DFT results

compound; symmetry; system; theory; result
V2YLaO8; I-4, No. 82; -; HSE06; calculated smallest direct gap 4.529 eV
MgHgSe2; I-42d; +1% uniaxial strain along [001]; LDA; calculated smallest direct gap 0.636 eV
GePb2Si2C4Sn; P1, No. 1; -1% uniaxial strain along [001]; HSE06; "calculated smallest direct gap 1.373 eV; energy relative to the unstrained cell 1.144 meV/atom; uniaxial stress, positive in tension -2.300 GPa"
CuAuAl2S4; I-4; -; HSE06; calculated smallest direct gap 2.527 eV
TiF2Cl2; P2/c, No. 13; at 4.5 GPa; r2SCAN+D3(BJ); calculated smallest direct gap 2.928 eV
Ba2OS; R-3m; -; PBEsol+D3(BJ); calculated smallest direct gap 1.981 eV
B5N3PAs; Imm2, No. 44; at 4 GPa; GW (G₀W₀@HSE06); calculated smallest direct gap 1.554 eV
Hf2Y2O7; C2/m, No. 12; -; HSE06; calculated smallest direct gap 6.150 eV
BeHg3Se2Te2; Pmm2, No. 25; -; HSE06; calculated smallest direct gap 0.589 eV
AlBN2; Cm, No. 8; +1.5% biaxial strain in the (001) plane; HSE06; calculated smallest direct gap 4.784 eV
TiSi2-type Al2Ru; -; +0.75% uniaxial strain along [010]; HSE06; "calculated smallest direct gap 1.731 eV; energy relative to the unstrained cell 0.750 meV/atom; uniaxial stress, positive in tension 2.339 GPa"
LiRbBr2; R-3m, No. 166; -; r2SCAN0+SOC; calculated smallest direct gap 6.231 eV